Calculated properties

According to r²SCAN+U, LiAg2PuO4 [P2/m] has a magnitude of ms(Pu) with SOC of 2.53 Bohr magnetons.
According to r²SCAN+U, Li2PuCl6 [P4_2/mnm] has a magnitude of ms(Pu) with SOC of 3.68 Bohr magnetons and a net μ_spin (SOC) of 3.85 μB per formula unit.
At the DFT (r2SCAN) level, MnPdCuAu [I-4m2] shows a magnitude of ms(Mn) with SOC of 4.15 Bohr magnetons.
At the DFT (r2SCAN) level, Cu2MnSn3S8 [R-3m] shows a magnitude of ms(Mn) with SOC of 4.30 Bohr magnetons.
At the r²SCAN+U level, NpO2(SO4) [P2_1/c] shows a magnitude of ms(Np) with SOC of 0.70 Bohr magnetons and a net μ_spin (SOC) of 0.91 μB per formula unit.
According to DFT (r2SCAN), SnReF6 [Fm-3m] has a magnitude of ms(Re) with SOC of 1.46 Bohr magnetons.
At the DFT (r2SCAN) level, HfTiMn [Amm2] shows a magnitude of ms(Hf) with SOC of 0.35 Bohr magnetons, a magnitude of ms(Ti) with SOC of 0.71 Bohr magnetons and a net μ_spin (SOC) of 0.21 μB per formula unit.
According to r²SCAN+U, ordered Na0.5Li0.5PuBr4 [P2/m] has a magnitude of ms(Pu) with SOC of 4.63 Bohr magnetons.
At the DFT (r2SCAN) level, Fr2RbGdF6 [Fm-3m] shows a magnitude of ms(Gd) with SOC of 6.80 Bohr magnetons and a net μ_spin (SOC) of 6.97 μB per formula unit.
At the DFT (r2SCAN) level, VMn2Ir [Fm-3m] shows a magnitude of ms(V) with SOC of 2.23 Bohr magnetons, a magnitude of ms(Mn) with SOC of 3.33 Bohr magnetons, a magnitude of ms(Ir) with SOC of 0.28 Bohr magnetons and a net μ_spin (SOC) of 4.19 μB per formula unit.
According to r²SCAN+rVV10, Y3ScSb2 [Immm] has a magnitude of ms(Sc) with SOC of 0.66 Bohr magnetons and a net μ_spin (SOC) of 2.74 μB per formula unit.
According to r²SCAN+U, SrAcVO4 [I4mm] has a magnitude of ms(V) with SOC of 1.45 Bohr magnetons.